rhombohedral InAsS₂ [No. 166]
functional: r2SCAN+D3(BJ)
density of states within about 0.2 eV of the Fermi level: 0.192 states/eV per atom
mean Fermi velocity: 7.928 10⁵ m/s

L12 FePt3 [Pm-3m], +0.8% uniaxial strain along [111]
functional: r²SCAN
remark: not the ground state
density of states within about 0.2 eV of the Fermi level: 0.755 states/eV per atom
mean Fermi velocity: 4.172 10⁵ m/s
spin polarisation near the Fermi level: -26.21 %
largest spin moment on one atom: 3.515 μB
energy relative to the unstrained cell: 0.825 meV/atom
uniaxial stress, positive in tension: 2.294 GPa
experimental value: unstrained FePt3 (Cu3Au type, Pm-3m): ordered moment = 3.3 μB (for Fe, atomically ordered, neutron diffraction)